ZrTi₃O₈ (space group P-4m2, No. 115), -3.6% (110) biaxial strain by GFN1-xTB (tight binding) → mean atomic volume 10.5 Å³ per atom
rock-salt TaC (space group Fm-3m), +3% uniaxial strain along [001] by PBEsol → average DOS within approximately ±0.2 eV of the Fermi level 0.322 states/eV per atom, average Fermi velocity 9.388 10⁵ m/s, uniaxial stress (tension positive) 19.97 GPa
titanium(IV) oxide-II, +2% [010] uniaxial strain by vdW-DF-cx → me* 1.94 mₑ; vs measured: unstrained TiO2 (anatase, I41/amd): electron mass = 1 m_e (approximate)
HgZnTe₂ (space group P-4m2, No. 115), -4.5% [001] uniaxial strain by PBE → lowest zone-center optical phonon frequency (negative if imaginary) 30.11 cm⁻¹